We ran r²SCAN-L on an In dopant on a Mg site (site 2 of 3) in BaMg6Ag2 (P4/mmm) (8.33% In) and found that its density of states within about 0.4 eV of the Fermi level is 0.487 states/eV per atom.
When In2AlGaP2As2 (P2) is calculated with HSE06, the density is 4.628 g/cm³, the mean distance to the nearest neighbour is 2.455 Å, the lattice constant a is 5.767 Å, the lattice constant b is 5.770 Å, the lattice constant c is 5.803 Å and the β of the conventional cell is 90.00 °.
We ran BEEF-vdW on Ru5Rh2Al7 (P2/m) and found that its density of states within about 0.4 eV of the Fermi level is 0.631 states/eV per atom.
We ran PBEsol+D3 on the (100) surface of Cd2HgSSe2 (I-4m2) (6.4 Å film) and found that its ionization potential is 5.5 eV.
When Ta4TiRu7 (P3m1) is calculated with PBEsol, the formation energy is -0.1 eV per atom.
We ran TM on Sr2Au4Ga3Al (P-4m2) and found that its density of states within about 0.4 eV of the Fermi level is 0.450 states/eV per atom.
We ran PET-MAD-S 1.6 (machine-learned potential) on a Mg dopant on a Pd site in Pd2B (Pnnm) (1 in 16) and found that its substitution energy is 0.3 eV.
We ran PBEsol on a neutral Zn self-interstitial in Zr3PdAu2Zn3 (P-62m) (27-atom cell, from the pure elements) and found that its formation energy is 1.0 eV.
When Na3LiMn2Br4Cl4 (Pm) is calculated with PBEsol, the formation energy is -1.4 eV per atom.
We ran PET-OMat-S+D3(BJ) (machine-learned potential) on Rb4SSe (P4/mmm) and found that its elastic constant C44 is 5.80 GPa, its Poisson's ratio (Hill average) is 0.317, its longitudinal speed of sound in a polycrystal is 2.840 km/s, its transverse speed of sound in a polycrystal is 1.470 km/s and its elastic Debye temperature is 142.9 K.
When a neutral Fe vacancy (next to 8 Co) in Fe5Co4Ni (P4/m) (30-atom cell) is calculated with PBEsol, the mean outward shift of the defect site's first shell of neighbours is -0.038 Å and the largest shift of a host atom is 0.094 Å.
We ran r2SCAN on a neutral Mo antisite on the W site in Ta6WMo (I4/mmm) (32-atom cell) and found that its mean outward shift of the defect site's first shell of neighbours is -0.006 Å and its largest shift of a host atom is 0.014 Å.